Simulation summary

Within binary-encounter-Bethe (BEB) theory on G0W0 levels//ωB97X-D3(BJ), gaseous Hf(NiPr2)(OMe)3 (name: (diisopropylamido)trimethoxohafnium) (remark: not checked against measurements) is found to have a peak total electron-impact ionization cross section of 40.2 Å² and an electron energy at the peak of the ionization cross section of 76 eV.
A vacancy–silicon defect pair (V<sub>In</sub>–Si<sub>Ga</sub>) in ZnGaInO<sub>4</sub> (#10) (with its cations ordered, on the In site with 6 O neighbours at a mean 2.19 Å, net spin 2 μB at charge +2 and 1 μB at charge +1) was studied in HISS (remark: the same atoms are lower as another defect; this method missed its lab check), where its transition level above valence band (+2/+1) equals 1.12 eV and its transition level below conduction band (+2/+1) equals 2.92 eV.
Within HSE06 ΔSCF, an O atom (bonded to 2 Ge at 1.72 to 1.79 Å with an angle of 136°; 4.2 Å from the defect's centre; 1.5 Å into the amorphous GeO2 from the interface) at interstitial H (charge -1; 3.9 Å into the amorphous GeO2 from the interface) in a stack of (001)Ge/GeO<sub>2</sub> structure (remark: atoms' shifts narrowly missed their lab check; one small model of the interface; a bond of the stack has broken) is found to have a core-level O 1s binding-energy shift (relative to the mean line inside the amorphous GeO2 without the defect) of -1.09 eV.
Mg at the Ir(111)/TiN(111) coincidence interface with Ti-terminated TiN (one solute atom per 1.02 nm², matched at 16:13 surface cells, rotated by 13.9°, TiN strained by 0.8% and 0.8%) was studied in RPBE (remark: the same calculation in r2SCAN missed its lab check; an idealized interface, with no sites tried inside the TiN; the conductor would break within itself first), where its Rice-Wang change in the work of separation per solute atom (negative if embrittling) (solute on the Ir fracture surface) equals -0.72 eV.
Ni5 supported on trimethylsilylated α-cristobalite SiO<sub>2</sub>(101) with OSiMe3 and OH surface densities of 2.4 and 2.4 nm⁻², respectively (lowest form found, unreacted with the surface) was studied in r²SCAN+rVV10 (remark: this method missed its lab check; may include a change of the surface itself; an atom lies within the surface; includes the cost of raising sunken adatoms to the surface; rests on an intact structure that is metastable against reacting with the surface), where its binding energy per atom against isolated adatoms (positive if bound) equals 1.10 eV and its energy to detach one atom as an isolated adatom equals 1.47 eV.
a Ge dangling bond (backed by two Si and one Ge) near the interface of SiO2 on relaxed Si0.75Ge0.25(001) (1.4 Å into the Si0.75Ge0.25 from interface 1, total charge 0, reaction: Ge• + HF → Ge-F + H) was studied in DFT (r2SCAN) (remark: one path at one site in one model; the released atom ends up bonded, not free; only H's modes are counted; not checked against measurements), where its zero-point correction to the forward barrier (with hydrogen) equals -0.199 eV, its zero-point correction to the forward barrier (with deuterium) equals -0.141 eV, its zero-point correction to the reverse barrier (with hydrogen) equals -0.106 eV, its zero-point correction to the reverse barrier (with deuterium) equals -0.075 eV, its zero-point correction to the reaction energy (with hydrogen) equals -0.093 eV and its zero-point correction to the reaction energy (with deuterium) equals -0.066 eV.
Within rev-vdW-DF2, the reaction H2* → 2 H* on Si-terminated tetragonal WSi2(112) precovered with 4.8 CH per nm² (1.24 nm² cell) (remark: not checked against measurements; the surface itself rearranges) is found to have a reaction energy (each species adsorbed separately) of -1.34 eV.
the formation of RhHBrCl(PF3) from RhCl(PF3) and HBr by gas-phase oxidative addition was studied in r²SCAN-D4//ωB97X-D3(BJ) (remark: the same calculation in ωB97M-V missed its lab check on activation energies), where its activation enthalpy at 298 K (from separated reactants, triplet path) equals -43.4 kJ/mol.